compound; space group; system; theory; V/N [Å³/atom]
C7Hf5Zr2; C2/m; -3% biaxial strain in the (100) plane; PET-OMAD-S (machine-learned potential); 11.9
LiPPb; P42/mmc; -; r2SCAN; 26.2